DFT results

SevenNet-l3i5 (machine-learned potential) gives Ge2ZrHfO6 (space group P4/mmm, tetragonal) an E_f of -2.0 eV/atom.
MACE-MPA-0 (machine-learned potential) predicts that BaSrZr2O6 (space group P4/mmm, tetragonal) has an E_f of -3.4 eV/atom.
MACE-MPA-0 (machine-learned potential) gives Sr2SnTiO6 (space group Fm-3m) an E_f of -2.8 eV/atom.
PBEsol gives TaNb2P3 (space group P3m1, trigonal) an E_f of -0.2 eV/atom.
PET-OMat-S (machine-learned potential) gives cobalt disilicide (space group I4/mmm, tetragonal) an E_f of -0.1 eV/atom. Experiment gives CoSi2 (Fm-3m) a formation enthalpy of -0.356 eV/atom (298 K).
r2SCAN gives HfTaC2 (space group Pm) an E_f of -1.0 eV/atom.
PET-OMat-S (machine-learned potential) gives ReSn2S3Se3 (space group P3m1, trigonal) (remark: doubtful: it includes the strain energy of another functional's geometry) an E_f of -0.2 eV/atom.
LDA predicts that In7P6As (space group Imm2, orthorhombic) (remark: doubtful: it includes the strain energy of another functional's geometry) has an E_f of -0.2 eV/atom.
LDA gives CsAg2SbTe4 (space group I-42m, tetragonal) an E_f of -0.1 eV/atom.
PBE gives YSn2Pb (space group P4/mmm, tetragonal) an E_f of -0.4 eV/atom.
PBE gives HfTiVN3 (space group P3m1, trigonal) (remark: doubtful: it includes the strain energy of another functional's geometry) an E_f of -1.7 eV/atom.
SevenNet-l3i5 (machine-learned potential) predicts that T2-Nb5B2Si has an E_f of -0.7 eV/atom.
PBE+D3 predicts that Bi4P (space group I4/mmm) has an E_f of 0.3 eV/atom.
PET-OMat-S (machine-learned potential) gives HfWCSi (space group R3m, rhombohedral) an E_f of -0.3 eV/atom.
PET-MAD-S 1.6 (machine-learned potential) predicts that InGaAlSb3 (space group P3m1, trigonal) has an E_f of -0.2 eV/atom.
PBE+U gives Mn3Nb2O8 (space group C2/c, monoclinic) an E_f of -2.6 eV/atom.